First-principles data

With BEEF-vdW, we obtain for CuRhCo12Pd2 (space group #44) (remark: doubtful: it includes the strain energy of another functional's geometry) a formation energy referenced to the P-6m2 phases of RhCo6Pd and CuCo6Pd of -1.950 meV/atom.